{"formula": "Ga3P2As", "sg": "Cc", "xc": "GGA-PBEsol", "unit-cell parameter a [Å]": 6.746, "unit-cell parameter b [Å]": 11.69, "cell parameter along the c axis [Å]": 6.745, "volumetric mass density [g cm⁻³]": 4.585, "mean nearest-neighbour distance [Å]": 2.367, "angle β between the conventional lattice vectors a and c [degrees]": 109.4}